Calculated properties

| crystal | case | functional | remark | result |
|---|---|---|---|---|
| (Zn, Si)-codoped w-GaN with Zn on 8.33% and Si on 8.33% of cation sites | uniform switching path through layered-hexagonal, (0001) film, ε_biax = 0%, one quasirandom Ga₄₀Zn₄Si₄N₄₈ cell | PBEsol | the same calculation in r2SCAN+rVV10 missed its lab check; real films switch at far lower fields | intrinsic switching field from the maximum slope of the energy path, forward 42.7 MV/cm; intrinsic coercive field from max. dE/dP along the path, backward switching 42.0 MV/cm |
| surface reaction AlCl₂* → AlCl* + Cl* over η2-CuAl(001) (Al/Cu termination, b < c < a setting) | - | harmonic transition-state theory on rev-vdW-DF2 | this method missed its lab check on barriers | decadic logarithm of the forward rate coefficient in s⁻¹ at 200 °C 8.9; decadic logarithm of the forward rate coefficient in s⁻¹ at 300 °C 9.7; decadic logarithm of the forward rate coefficient in s⁻¹ at 400 °C 10.2; log10 of the reverse rate coefficient in s⁻¹ per surface site at 300 °C, for unit coverages of the reacting species 9.1 |